Q: What does PET-OMAD-S (machine-learned potential) give for L12 PdCu3 (Pm-3m)?
A: The isotropic Poisson ratio (VRH) is 0.348, the polycrystalline P-wave velocity is 4.866 km s⁻¹, the isotropic aggregate VS is 2.348 km s⁻¹ and the Debye temperature derived from elastic moduli is 341.2 K.
In experiments on PdCu3 (Fm-3m), the Debye temperature is 323 K (calorimetric, disordered).

Task: estimate the PBE0@PBE result for MgZnO₂ (magnesium zinc oxide) (P4̄m2) (+2% biaxial strain in the (100) plane).
Answer: computed energy band gap 4.29 eV
Measurements on Mg0.5Zn0.5O (alloy) find a band gap of 4.5 eV (film).

Task: estimate the AM05 result for zincblende zinc sulphide (+2% biaxial strain in the (001) plane).
Answer: computed direct band gap 2.040 eV
Experimentally, unstrained ZnS (sphalerite, F-43m) has a band gap of 3.6 eV (at Γ).

Q: What does PBEsol give for cubic rubidium sulphide (at 2 GPa)?
A: The lowest q = 0 optical phonon frequency ν_opt (minus sign if imaginary) is 93.16 cm⁻¹, the ε∞ (isotropic average) is 3.337, the direction-averaged n(0) is 1.827 and the birefringence n∥ − n⊥ relative to the optic axis is 0.000.

Task: estimate the EAM (force field) result for intermetallic TiW₃ (Cmmm).
Answer: cell volume per atom 16.3 Å^3/atom

Task: estimate the PW91 result for CaCuP (calcium copper phosphide) (P6₃/mmc) (remark: doubtful: it includes the strain energy of another functional's geometry).
Answer: E_form -0.90 eV/atom

Q: What does r2SCAN give for ScInGaN3 (P3m1)?
A: The CBM effective mass is 0.42 m_0.

Task: estimate the PBE result for Na4HI3 (Pm-3m) (remark: doubtful: the cell and its end members may not have kept one structure).
Answer: energy relative to the composition-weighted average of NaI and NaH in their Fm3̄m forms 111.8 meV per atom